Pb2PtO6 (Pnnm) by DFT (r2SCAN) → computed smallest valence-to-conduction band separation at the same k-point 0.44 eV, computed fundamental gap including spin–orbit effects 0.22 eV
Ta2N (P-31m) by DFT (r2SCAN) → mean atomic volume 13 Å3/atom
CsCuZn2Cl6 (C2/c) by r²SCAN+rVV10 shifted to the HSE06 gap → static refractive index n(0) 1.67, ion-clamped dielectric constant 2.79, n at 589 nm 1.69, long-wavelength Δn 0.022, birefringence (λ = 589 nm) 0.023, Abbe no. 39
Sr3CdRhO6 (R-3c) by r²SCAN shifted to the HSE06 gap → static refractive index n(0) 2.51, ion-clamped dielectric constant 6.28, long-wavelength Δn 0.603, birefringence (λ = 589 nm) 0.818, photon energy hν at the 1 per micron onset of direct absorption 1.58 eV, computed optical absorption onset relative to E_g 0.18 eV
Sc6SiSe5 (C2/m) by DFT (r2SCAN) → electron occupation of the 3d subshell per scandium atom 1.9, band center ε_3d − E_F of occupied Sc states -3.11 eV, electron occupation of the 3p subshell per silicon atom 3.4, band center ε_3p − E_F of occupied Si states -2.48 eV, electron occupation of the 4p subshell per selenium atom 4.8, band center ε_4p − E_F of occupied Se states -4.95 eV
Ca4MgRh (C2/c) by DFT (r2SCAN) → avg. Bader charge (Ca) 1.12 e, avg. Bader charge (Mg) -2.09 e, avg. Bader charge (Rh) -2.38 e
Li4Sc3SbS8 (R-3m) by DFT (r2SCAN) → minimum scandium–sulfur bond distance d_min 2.60 Å, minimum lithium–sulfur bond distance d_min 2.62 Å, minimum antimony–sulfur bond distance d_min 2.68 Å
LiCaAl3N4 (I4_1/a) by DFT (r2SCAN) → average atomic basin volume of lithium from Bader analysis 3.0 Å3, average atomic basin volume of calcium from Bader analysis 12.1 Å3, average atomic basin volume of aluminum from Bader analysis 3.8 Å3, average atomic basin volume of nitrogen from Bader analysis 18.3 Å3
TlMoOI4 (C2) by hybrid DFT (HSE06) → computed electronic band gap 1.2 eV
Cs2Bi2PuS6 (C2/m) by r²SCAN+rVV10 → m_e* (11° from c*) 23 m₀, electron effective mass along [010] 44 m₀
Ca2MnIrO6 (P2_1/c) by hybrid DFT (HSE06) → computed electronic band gap 1.1 eV
V8Mo3 (C2/m) by DFT (r2SCAN) → Im ε_inter at ħω = 0.5 eV 121, Im ε_inter at ħω = 0.75 eV 55, Im ε_inter at ħω = 1 eV 31, Im ε_inter at ħω = 1.25 eV 27, Im ε_inter at ħω = 1.5 eV 29, Im ε_inter at ħω = 2 eV 27
LaFePdSb2 (P2_1/m) by DFT (r2SCAN) → average atomic basin volume of lanthanum from Bader analysis 22.9 Å3, average atomic basin volume of iron from Bader analysis 15.0 Å3, average atomic basin volume of palladium from Bader analysis 20.8 Å3, average atomic basin volume of antimony from Bader analysis 26.5 Å3
Hf4CuSnC2 (P-6m2) by DFT (r2SCAN) → optical reflectivity R at 450 nm 41 %, optical reflectivity R at 550 nm 47 %, optical reflectivity R at 633 nm 45 %, optical reflectivity R at 650 nm 47 %
SrLaPd2P2 (P63/mmc) by DFT (r2SCAN) → optical reflectivity R at 450 nm 36 %, optical reflectivity R at 550 nm 43 %, optical reflectivity R at 633 nm 44 %, optical reflectivity R at 650 nm 43 %
Tl3NdPm2Te6 (C2/m) by r²SCAN+rVV10 → electron effective mass 0.57 m₀